Computed values

compound	symmetry	case	theory	remark	highest-frequency Γ mode without LO–TO splitting [1/cm]
B2 MoW	-	-	EAM (force field)	without LO-TO splitting	196
Cr4ZnGa	P4/nmm, #129	-	DFT (PBEsol)	not the ground state; doubtful; without LO-TO splitting	343
Ir3RuCu2	P4mm, #99	-	SevenNet-l3i5 (machine-learned potential)	without LO-TO splitting	229
Sr6SnO8	Fm-3m, #225	-	DFT (PBEsol)	without LO-TO splitting	484
TiMnRh2	P4/mmm, #123	-	PET-OMat-S (machine-learned potential)	not the ground state; without LO-TO splitting	242
Mg5AgIn	P4/mmm, #123	-	GAM	without LO-TO splitting	262
VPbO2	R-3m, #166	-	MACE-MPA-0 (machine-learned potential)	without LO-TO splitting	403
CdSbP	R3m, #160	-	DFT (PBEsol)	without LO-TO splitting	249
C10H8Cl2F2N2Pt	P-1, #2	at 1 GPa	rVV10	without LO-TO splitting	3167
NbV2Ge	Ama2	-	DFT (PBEsol)	without LO-TO splitting	256
TiSnPt2S8	P2/m, #10	-	rVV10	without LO-TO splitting	331
Fe2CuAlC	P4/mmm	-	DFT (PBEsol)	without LO-TO splitting	716
ZrV2S	Cmcm, #63	-	PET-OMat-S (machine-learned potential)	without LO-TO splitting	409
Co2NiSi2	R3m, #160	-	PET-OMat-S (machine-learned potential)	without LO-TO splitting	377
ZrAgZn2	Fm-3m, #225	-	PET-OMat-S (machine-learned potential)	without LO-TO splitting	201
PbZn6Te7	R3m, #160	-	MACE-MPA-0 (machine-learned potential)	without LO-TO splitting	177
Cu2HgGeS3Se	Cm, #8	-	DFT (PBEsol)	without LO-TO splitting	362
Ta2AuAg	Pmma, #51	-	PET-OMAD-S (machine-learned potential)	without LO-TO splitting	176
CaPdPO6	P312, #149	-	HSE06 hybrid DFT	without LO-TO splitting	773
Sc2Fe17	R-3m, #166	-	MACE-MPA-0 (machine-learned potential)	without LO-TO splitting	252
LuMoN3	Ama2, #40	-	PET-OMAD-S (machine-learned potential)	without LO-TO splitting	868
ScMnGe	Pnma	-	DFT (PBEsol)	not the ground state; without LO-TO splitting	283
C14H9I	Pnma	at 1.5 GPa	r2SCAN+D3(BJ)	without LO-TO splitting	3213
Pb3Zn3S2Se4	P-3m1, #164	-	SevenNet-l3i5 (machine-learned potential)	without LO-TO splitting	234
BaCa6	R-3, #148	-	PET-OMat-S (machine-learned potential)	without LO-TO splitting	140
Sc2PdAg	Fm-3m, #225	-	PET-OMat-S (machine-learned potential)	without LO-TO splitting	216
La2Ir3Pd4	Fmmm, #69	-	MACE-MPA-0 (machine-learned potential)	without LO-TO splitting	177
FeNi5Al2	I4/mmm	-	PET-OMat-S (machine-learned potential)	without LO-TO splitting	364
MgSnTe2	P4/nmm	-	PET-OMAD-S (machine-learned potential)	without LO-TO splitting	219
Fr3Rb2AgSbP	R3m, #160	-	PET-MAD-S 1.6 (machine-learned potential)	without LO-TO splitting	282
Pd2NiIn	P4/mmm, #123	-	MACE-MPA-0 (machine-learned potential)	without LO-TO splitting	192
Ni2CoCuSn4	P-3m1, #164	-	MACE-MPA-0 (machine-learned potential)	without LO-TO splitting	217